DFT results

Q: What does GGA-PBEsol give for orthorhombic CoFeRu4Sc6 [Pmmm, no. 47] (1/1 SL)?
A: The density ρ is 6.995 g/cc, the mean NN distance is 2.707 Å, the a-axis length is 3.164 Å, the unit cell dimension b is 4.436 Å, the lattice constant c is 13.34 Å and the mean interatomic distance between cobalt and its 8 nearest neighbouring atoms is 2.712 Å.